Computed values

crystal, symmetry, case, theory, "Q_Bader(Pb), q = +2 [e]", "Q_Bader(Pb), q = +1 [e]", "Q_Bader(Pb), q = 0 [e]"
MgSe8Zn7, "F-43m, No. 216", "lead-on-magnesium substitution, ordered alloy", r2SCAN meta-GGA, 1.01, 0.93, 0.89